crystal, space group, system, functional, remark, net spin magnetisation per cell [μB], maximum local spin moment [μB]
rock-salt stannous selenide, -, "indium substitutional on tin, on 1 of 16 sublattice sites", LDA, doubtful, 0.012, 0.002
alpha-trisilicon tetranitride, -, "boron substitutional on silicon (site 2 of 2), on 1 of 12 sublattice sites", PBE, doubtful, 0.458, 0.078
cubic strontium titanium trioxide, -, "gallium substitutional on titanium, on 1 of 8 sublattice sites", PBE, doubtful, 0.262, 0.022
ordered In₀.₅Ga₀.₅S₀.₂₅Se₀.₇₅, "P3m1, No. 156", "cadmium substitutional on gallium (next to 1 Ga and 3 Se), 25% Cd doping", r2SCAN+D3(BJ), doubtful, 0.154, 0.037
W3MoS8, P-6m2, "neutral Mo interstitial, 48-atom cell", optB88-vdW, "doubtful: the moment doesn't fit the electron count, so bands are partly filled on this k-mesh", 0.875, 0.279
Sn₂Co₃S₂, "R-3m, No. 166", "neutral cobalt monovacancy, simulation box of 28 atoms", vdW-DF-cx, "doubtful: the moment doesn't fit the electron count, so bands are partly filled on this k-mesh", 0.842, 0.140
ordered In₀.₅GaAl₀.₅O₃, "R3, No. 146", "zinc substitutional on indium, on 1 of 4 sublattice sites", RPBE, -, 0.988, 0.090
VMnLiO₄, "Cmcm, No. 63", "nitrogen substitutional on oxygen (4-fold site), 12.5% N doping", MS2, not the ground state, 8.995, 3.996
ordered Cd₀.₅Zn₀.₅Te, "P-4m2, No. 115", "bismuth substitutional on tellurium, 25% Bi doping", PBE0, doubtful, 0.035, 0.013
wurtzite zinc monoxide, -, "neutral zinc monovacancy, simulation box of 36 atoms", PBEsol, "doubtful: the moment doesn't fit the electron count, so bands are partly filled on this k-mesh", 1.816, 0.157
manganese(II) aluminate spinel, "Fd-3m, No. 227", "neutral manganese monovacancy, simulation box of 28 atoms", r²SCAN, -, 5.015, 3.690
CuPt-ordered In₀.₅Al₀.₅P, "R3m, No. 160", "silicon substitutional on aluminum, on 1 of 7 sublattice sites", mBJ, doubtful, 0.480, 0.038
PdNa₂C₂, "P-3m1, No. 164", "silver substitutional on palladium, on 1 of 6 sublattice sites", AM05, doubtful, 0.002, 0.000
ordered Sn₀.₂₅Ge₀.₂₅Si₀.₅O₂, "P1, No. 1", "aluminum substitutional on silicon (site 2 of 2), on 1 of 4 sublattice sites", LDA, -, 1, 0.185
LiPS₃, "C2/m, No. 12", "neutral sulfur-on-lithium antisite defect, simulation box of 30 atoms", PBEsol, doubtful, 0.000, 0.000
InGa3S4, P3m1, "As substituting for S (site 2 of 4), 1 in 16", r2SCAN+rVV10, -, 0.981, 0.295
PbSiC₂, "P3m1, No. 156", "aluminum substitutional on silicon (site 2 of 3), on 1 of 9 sublattice sites", r²SCAN, doubtful, 0.250, 0.035
magnesium nitride chloride, "R-3m, No. 166", "neutral magnesium monovacancy, simulation box of 28 atoms", PBEsol, -, 2, 0.300
ordered Sn₀.₅Ge₀.₅S₁.₅Se₀.₅, "P1, No. 1", "chlorine substitutional on sulfur (site 1 of 3), on 1 of 18 sublattice sites", r²SCAN, -, 1, 0.159
Zn₃SSe₂, "P3m1, No. 156", "arsenic substitutional on selenium (site 1 of 2), on 1 of 8 sublattice sites", PBE, "doubtful: the moment doesn't fit the electron count, so bands are partly filled on this k-mesh", 0.556, 0.115
KTaO3, Pm-3m, "N substituting for O, 16.7% N", mBJ, -, 1, 0.750
AlGaNP, "R3m, No. 160", "magnesium substitutional on gallium, 14.3% Mg doping", HSE06, doubtful, 0.002, 0.000
AlN, F-43m, "neutral N vacancy, 54-atom cell", r²SCAN, -, 1, 0.017
Sn₂Ge₇Si₃, "P3m1, No. 156", "neutral tin monovacancy (next to 4 Ge), simulation box of 36 atoms", r²SCAN, "doubtful: the moment doesn't fit the electron count, so bands are partly filled on this k-mesh", 0.560, 0.210
ordered Sn₁.₅Ge₀.₅SiN₄, "Pm, No. 6", "neutral nitrogen monovacancy (site 6 of 8), simulation box of 28 atoms", PBEsol, doubtful, 0.116, 0.024
rock-salt BaSe, Fm-3m, "neutral Se vacancy, 32-atom cell", PBEsol, "doubtful: the moment doesn't fit the electron count, so bands are partly filled on this k-mesh", 0.750, 0.015
CuAu-I ordered In₀.₅Ga₀.₅As, -, "neutral indium monovacancy, simulation box of 32 atoms", PBEsol, "doubtful: the moment doesn't fit the electron count, so bands are partly filled on this k-mesh", 0.849, 0.054
geikielite (MgTiO3), R-3, "Nb substituting for Ti, 12.5% Nb", PBEsol, -, 0.999, 0.121
SnSSe, "P3m1, No. 156", "bismuth substitutional on tin (next to 6 S), on 1 of 8 sublattice sites", r2SCAN+rVV10, "doubtful: the moment doesn't fit the electron count, so bands are partly filled on this k-mesh", 0.555, 0.050
Pb3ZrTi2O9, P4mm, "neutral Pb vacancy (site 3 of 3), 30-atom cell", LDA, doubtful, 0.446, 0.049
ordered Ga₀.₂Al₀.₈As, "Cm, No. 8", "lead substitutional on aluminum (site 4 of 4), on 1 of 20 sublattice sites", PBE+D3, doubtful, 0.222, 0.037
tetragonal perovskite barium metatitanate, -, "neutral oxygen monovacancy (2-fold site), simulation box of 40 atoms", r²SCAN, -, 1.997, 0.161